Computed values

| Formula | Space group | Case | Method | Remark | Surface energy [J/m²] | experiment |
|---|---|---|---|---|---|---|
| ordered MgS$_{0.6}$Se$_{0.4}$ | Cm | (010) slab, 8.2 Å thick film | GGA-PBEsol | - | 0.56 | - |
| ordered Mg$_{0.25}$Zn$_{0.75}$O | Amm2 | (010) slab, 4.0 Å thick film | MACE-MPA-0+D3(BJ) (machine-learned potential) | - | 2.64 | - |
| C11b Hf$_2$Cu | - | (100) slab, 6.3 Å thick film | GGA-PBEsol | - | 2.27 | - |
| rock-salt magnesium sulfide | - | (001) slab, 13.1 Å thick film | GGA-PBEsol | doubtful: it includes the strain energy of another functional's geometry | 0.51 | - |
| Ta$_2$NbSi$_6$ | C222 | (001) slab, 13.2 Å thick film | r2SCAN meta-GGA | doubtful: it includes the strain energy of another functional's geometry | 2.56 | - |
| titanium monosulfide | P6$_3$/mmc | (10$\bar{1}$0) slab, 5.5 Å thick film | GGA-PBEsol | doubtful: it includes the strain energy of another functional's geometry | 1.18 | - |
| ScGaAlN$_3$ | P3m1 | (11$\bar{2}$0) slab, 9.2 Å thick film | GGA-PBE | - | 2.04 | - |
| HfMoN2 | P-6m2 | (11-20) surface, 4.5 Å film | GGA-PBEsol | - | 1.86 | - |
| PdNi2 | P-3m1 | (10-10) surface, 9.1 Å film | MACE-MPA-0 (machine-learned potential) | - | 1.86 | - |
| ordered WGe$_{0.5}$Si$_{1.5}$ | Amm2 | (010) slab, 9.1 Å thick film | PET-OMAD-S (machine-learned potential) | - | 2.07 | - |
| PbZnSSe | P6$_3$mc | (10$\bar{1}$0) slab, 3.4 Å thick film | PET-MAD-S 1.6 (machine-learned potential) | - | 0.29 | - |
| Li$_3$AlGa$_2$S$_3$Se$_3$ | Cm | (010) slab, 5.5 Å thick film | MACE-MPA-0 (machine-learned potential) | - | 0.43 | - |
| gold | Fm$\bar{3}$m | (001) slab, 8.3 Å thick film | rSCAN | doubtful: it includes the strain energy of another functional's geometry | 1.04 | Au (Fm-3m): mean surface energy = 1.41 J/m² (at melting point, in vacuum, zero creep) |
| NbIrGe | Pnma | (001) surface, 14.9 Å film | GGA-PBE | - | 2.30 | - |
| AuAlGa | F$\bar{4}$3m | (110) slab, 8.5 Å thick film | WC | doubtful: it includes the strain energy of another functional's geometry | 1.09 | - |
| anti-NiAs-type niobium nitride | - | (10$\bar{1}$0) slab, 10.2 Å thick film | PET-MAD-S 1.6 (machine-learned potential) | - | 2.35 | - |